Q: What does HSE06 give for a gold substitutional on silicon (AuSi) in zinc-blende silicon carbide (spin state with total moment 3 μB for defect charge 0 and 2 μB for defect charge -1) (remark: the spin is unsure; such energies were too low in their lab check)?
A: The vertical emission energy if radiative (electron capture at charge 0) is 0.33 eV, the vertical photoionization energy (electron release from charge -1) is 0.83 eV, the vertical emission energy if radiative (hole capture at charge -1) is 1.39 eV and the vertical photoionization energy (hole release from charge 0) is 1.89 eV.

Q: What does HSE06 on r2SCAN+rVV10 geometries give for AlN:Zn,Sn (25 and 25 cat%, respectively), layered hexagonal structure with the layers fixed flat (unstressed, disorder represented by a single Al24Zn12Sn12N48 quasirandom cell) (remark: this method missed its lab check)?
A: The calculated band gap (counting any defect levels) is 1.43 eV.